DFT results

Crystal & Space group & Case & Theory & Remark & Surface energy σ [J/m^2] \\
\hline
ordered Rb$_{0.5}$K$_{0.5}$C (010) & Pnma & d$_{slab}$ = 14.3 Å & HSE06 & - & 0.3 \\
CoGeV (100) & Pnma & d$_{slab}$ = 14.9 Å & BEEF-vdW & doubtful: it includes the strain energy of another functional's geometry & 2.3 \\
ordered Sn$_{0.75}$Ge$_{0.25}$Se (010) & P2/c & d$_{slab}$ = 16.6 Å & HSE06 & doubtful: it includes the strain energy of another functional's geometry & 0.1 \\
IrKSe$_{2}$ (11$\bar{2}$0) & R$\bar{3}$m & d$_{slab}$ = 5.8 Å & r2SCAN+SOC & doubtful: it includes the strain energy of another functional's geometry & 0.8 \\
Ba$_{2}$Cu$_{2}$S$_{5}$Th (010) & C2/m & d$_{slab}$ = 8.1 Å & N12 & doubtful: it includes the strain energy of another functional's geometry & 0.6 \\
tetragonal Al$_{2}$RhRu$_{2}$Nb (110) surface & P4mm, #99 & 6.5 Å thick layer & GAM & doubtful: it includes the strain energy of another functional's geometry & 2.5 \\
Co$_{3}$Cu$_{4}$ (11$\bar{2}$0) & R3m & d$_{slab}$ = 3.7 Å & MACE-MPA-0 (machine-learned potential) & - & 2.0 \\
pyrite-type O$_{2}$Pt (111) & - & d$_{slab}$ = 8.5 Å & r2SCAN & - & 1.6 \\